Computed values

1. ordered AlSb0.5As0.5 in P-4m2, no. 115: PET-OMat-S (machine-learned potential) maximum phonon frequency at Γ (simulation cell) 357.0 1/cm, energy relative to the composition-weighted average of AlAs and AlSb in their F-43m forms 29.85 meV per atom
2. ordered Cs0.5Rb0.5Cl in P4/mmm, no. 123: DFT (PBEsol) maximum phonon frequency at Γ (simulation cell) 128.4 1/cm, energy relative to the composition-weighted average of CsCl and RbCl in their Fm-3m forms 11.14 meV per atom
3. ordered Zn0.75Cd0.25S in P-43m, no. 215: DFT (r2SCAN) maximum phonon frequency at Γ (simulation cell) 326.0 1/cm
4. Al3GaP4 in P-43m: MACE-MPA-0 (machine-learned potential) maximum phonon frequency at Γ (simulation cell) 416.6 1/cm, energy relative to the composition-weighted average of GaP and AlP in their F-43m forms 3.274 meV per atom
5. InAlPSb in Pm, no. 6: DFT (r2SCAN) maximum phonon frequency at Γ (simulation cell) 373.9 1/cm
6. SbAsP2 in P1, no. 1: PET-MAD-S 1.6+D3(BJ) (machine-learned potential) (remark: doubtful: it relaxed to a cell whose proportions differ from the given one's by over 8%) maximum phonon frequency at Γ (simulation cell) 336.4 1/cm, energy relative to the composition-weighted average of AsP and SbP in their Cmc21 forms 16.28 meV per atom
7. Sr2SeS in P4/mmm: DFT (PBE) maximum phonon frequency at Γ (simulation cell) 177.6 1/cm, energy relative to the composition-weighted average of SrS and SrSe in their Fm-3m forms 14.32 meV per atom
8. indium aluminum gallium selenide (In2AlGaSe4), ultrathin sheet: DFT (r2SCAN) maximum phonon frequency at Γ (simulation cell) 376.1 1/cm, ΔE_mix vs. isostructural 2D InGaSe2 and 2D InAlSe2 -3.349 meV per atom
9. Ag2Cr3Se4S2Te in P3, no. 143: MACE-MPA-0 (machine-learned potential) maximum phonon frequency at Γ (simulation cell) 354.4 1/cm
10. defect chalcopyrite zinc gallium telluride in I-4, no. 82: DFT (PBEsol) maximum phonon frequency at Γ (simulation cell) 213.9 1/cm
11. barium strontium zirconium oxide (BaSrZr2O6) in R3m, no. 160: DFT (r2SCAN) maximum phonon frequency at Γ (simulation cell) 826.7 1/cm
12. InGa3N4 in P-43m: DFT (PBE) maximum phonon frequency at Γ (simulation cell) 631.4 1/cm, energy relative to the composition-weighted average of GaN and InN in their F-43m forms 40.41 meV per atom
13. Al2AsP in P-4m2: MACE-MPA-0 (machine-learned potential) maximum phonon frequency at Γ (simulation cell) 385.7 1/cm, energy relative to the composition-weighted average of AlP and AlAs in their F-43m forms 6.769 meV per atom
14. zinc blende aluminum monophosphide: DFT (PBE) maximum phonon frequency at Γ (simulation cell) 426.3 1/cm
15. NaLiTa2O6 in R3: DFT (PBE) maximum phonon frequency at Γ (simulation cell) 908.1 1/cm
16. ZrTi2Se6, sheet: PET-MAD-S 1.6 (machine-learned potential) maximum phonon frequency at Γ (simulation cell) 296.4 1/cm
17. Cu3TaSe2S2 in Cmm2: DFT (r2SCAN) maximum phonon frequency at Γ (simulation cell) 410.6 1/cm, energy relative to the composition-weighted average of Cu3TaSe4 and Cu3TaS4 in their P-43m forms -3.246 meV per atom
18. CsO3Cl in R3m, no. 160: DFT (PBE) maximum phonon frequency at Γ (simulation cell) 899.4 1/cm
19. HfZrSn2Se8, sheet: DFT (PBEsol) maximum phonon frequency at Γ (simulation cell) 238.2 1/cm, ΔE_mix vs. isostructural 2D ZrSnSe4 and 2D HfSnSe4 0.084 meV per atom
20. rock salt silver monoiodide: vdW-DF2 maximum phonon frequency at Γ (simulation cell) 88.78 1/cm
21. ordered Hf0.5Ti0.5O2 in I-4m2, no. 119: DFT (PBEsol) maximum phonon frequency at Γ (simulation cell) 855.9 1/cm
22. AlAs (aluminium arsenide): DFT (r2SCAN) maximum phonon frequency at Γ (simulation cell) 393.7 1/cm
23. In2AlGaAsSb3 in Amm2: DFT (PBEsol) maximum phonon frequency at Γ (simulation cell) 322.2 1/cm, energy relative to the composition-weighted average of In2Ga2AsSb3 and In2Al2AsSb3 in their Amm2 forms 9.330 meV per atom
24. cadmium indium gallium selenide (CdInGaSe4) in I-4, no. 82: DFT (r2SCAN) maximum phonon frequency at Γ (simulation cell) 249.0 1/cm, energy relative to the composition-weighted average of CdGa2Se4 and CdIn2Se4 in their I-4 forms -0.337 meV per atom